{"compound": "zinc-blende GaAs", "space_group": "#216", "system": "Pt substitutional on Ga, net spin 1 μB at charge 0 and 0 μB at charge -1", "method": "r²SCAN", "remark": "the spin is unsure; a lower electronic state was found; from an extrapolated curve; such barriers missed their lab check, and real ones can be far lower", "classical barrier for electron capture at charge state 0 (configuration-coordinate diagram) [eV]": 0.12, "classical thermal barrier for hole capture from the 1D configuration-coordinate model, starting charge state -1 [eV]": 0.32}
{"compound": "A15 Nb3Te", "system": "r2SCAN structure", "method": "r2SCAN + Boltzmann transport with a constant mean free path", "remark": "this method missed its lab check", "Hall carrier density at 295 K from the absolute value of the average Hall coefficient [×10²² cm⁻³]": 2.13, "Hall mobility per nm of mean free path at 295 K [cm2/V·s]": 2.27}
{"compound": "gaseous HfEt(NMe2)2", "system": "name: bis(dimethylamido)(ethyl)hafnium", "method": "ωB97X-D3(BJ)", "r(Hf-C) (center to ligand) [angstrom]": 2.240, "r(Hf-N) (center to ligand) [angstrom]": 2.031, "smallest C–Hf–N bond angle [°]": 115, "largest C–Hf–N bond angle [°]": 122, "N-Hf-N bond angle [°]": 123}
{"compound": "GaN", "space_group": "#186", "system": "wurtzite structure, in uniaxial strain normal to (10-10), lateral lattice held", "method": "r²SCAN", "longitudinal elastic constant C_L in the small-strain limit [GPa]": 361}
{"compound": "clean Ir(111)", "system": "MoOCl4 adsorbed, 1.02 nm² cell", "method": "transition-state theory on optB88-vdW//r2SCAN+rVV10", "remark": "not checked against measurements; a lower, reacted state exists; the adsorbed molecule has a nearly broken bond", "E_a(molecular desorption, 250 °C) in the Arrhenius rate law [eV]": 2.61, "log10 of the molecular desorption rate constant in s⁻¹ at 150 °C": -13.1, "log10 of the molecular desorption rate constant in s⁻¹ at 250 °C": -7.1, "log10 of the molecular desorption rate constant in s⁻¹ at 350 °C": -3.1, "log10 of the molecular desorption rate constant in s⁻¹ at 450 °C": -0.2}
{"compound": "the aqueous cleavage of the B-O bond of B(OH)2-OB(OH)2 (a cluster model of B2O3) by acid hydrolysis with H3O⁺", "system": "3 further explicit waters, etchant at 1 mol/L, associative path", "method": "ωB97M-V/SMD//B3LYP-D4", "remark": "this method missed its lab check; probably too high, as the hydronium must stay beside the bond", "free energy of the pre-reaction complex with respect to the isolated reactants at 25 °C [kJ/mol]": 27.4, "Gibbs free energy of the first transition state (B-O bond formation) relative to the separated reactants at 25 °C [kJ/mol]": 62.3, "free-energy difference at 25 °C (first intermediate, an adduct, minus separated reactants) [kJ/mol]": 54.2, "G(TS2) − G(separated reactants) for H transfer at 25 °C [kJ/mol]": 59.4, "Gibbs free energy change from the separated reactants to the second intermediate, an adduct, at 25 °C [kJ/mol]": 59.1, "G(TS3, B-O breaking + H transfer) − G(separated reactants) at 25 °C [kJ/mol]": 62.2}
{"compound": "HfO2 in the polar orthorhombic Pca2_1 structure with La replacing 6.25% and Sc replacing 6.25% of the cations, charge-balanced by vacancies on 3.12% of the O sites", "system": "stress-free, one quasi-random Hf28La2Sc2O62 cell", "method": "HSE06", "remark": "not checked against measurements", "Hill-averaged bulk modulus [GPa]": 191, "G_VRH [GPa]": 98}
{"compound": "amorphous In-Ga-Zn oxide (In:Ga:Zn = 5:1:3)", "system": "O atom (bonded to 3 In at 2.10 to 2.19 Å), defect-free, quenched sample 2", "method": "LAK on r2SCAN geometries", "remark": "such values missed their lab check; a learned potential made the glass", "electric quadrupole coupling constant C_Q of the O-17 nucleus [MHz]": 2.79}